Computed values

compound, symmetry, system, method, result
Ta4MoC4, P3m1, -, r2SCAN, magnetic moment per atom 0.0 μB/atom
AgPd2Se3, P-3m1, -, HSE06, computed lowest direct bandgap 0.39 eV
monoclinic Ag2GaAlO4, "C2/m, monoclinic", -, r2SCAN, crystallographic density D_x 6.80 g/cm^3; energy relative to the most stable decomposition products 7 meV/atom; E_coh per atom 4.74 eV atom⁻¹
monoclinic In5Te6, "C2/m, monoclinic", (001) face, r²SCAN+rVV10, surface formation energy 0.4 J m⁻²
orthorhombic LaSc2S4, "Pnma, orthorhombic", -, r2SCAN, "average interband ε_2 from 800 to 2500 nm 6.2; volume-normalized absorption cross-section of a small spherical particle in water, averaged over λ = 700–1350 nm 11.8 μm² per μm³; volume-normalized absorption cross-section of a small spherical particle in water, averaged over λ = 400–700 nm 3.8 μm² per μm³"
monoclinic (C6H16O2N4)F2, "P21/c, monoclinic", -, HSE06+D3, computed energy gap 5.0 eV
monoclinic Ga2S5, "C2/m, monoclinic", -, r2SCAN, computed Kane energy at the minimum direct band gap 0.00 eV
orthorhombic Y3GaO6, "Cmc21, orthorhombic", "temperature: 300, grain: 1", Boltzmann equation in r²SCAN, "average lattice thermal conductivity at 300 K from the Boltzmann transport equation with r2SCAN 5.70 W/m·K; minimum over directions of the lattice thermal conductivity κ_l at 300 K from r2SCAN Boltzmann transport 4.36 W/m·K; max/min LTC anisotropy at 300 K (DFT-r2SCAN + BTE) 1.65; average relative linewidth ⟨Γ/ω⟩ at 300 K from the r2SCAN phonon Boltzmann equation 1.81 %; ratio of coherence conductivity κ_c to total lattice thermal conductivity κ_L at 300 K (BTE with the r2SCAN functional) 7.78 %; κ_l,avg at T = 300 K and grain size d = 1 nm from r²SCAN Boltzmann transport calculations 1.00 W/m·K"
cubic GeSi7, "P-43m, cubic", -, "r²SCAN with independent particles and G0W0's gap, at long wavelengths", zero-frequency birefringence at the independent-particle level 0.000; index of refraction n(λ → ∞) at the independent-particle level 3.31
monoclinic SrSCl, "C2/m, monoclinic", -, r²SCAN+U, V/N 45 Å³/atom
rhombohedral aluminum monoselenide, "R3m, rhombohedral", -, G₀W₀@r²SCAN (with r²SCAN's spin-orbit coupling added), computed minimum direct band gap (G0W0+SOC) 3.58 eV; lowest direct bandgap relative to the fundamental bandgap (one-shot GW with spin-orbit interaction) 1.37 eV
YHf2N3, P-3m1, -, r2SCAN, transparency bandwidth above the lowest plasmon energy 0.24 eV; hyperbolic bandwidth 0.00 eV; chroma C* 35; CIE 1976 lightness (L*) 94; CIELAB red–green component -10; yellowness (b*) 34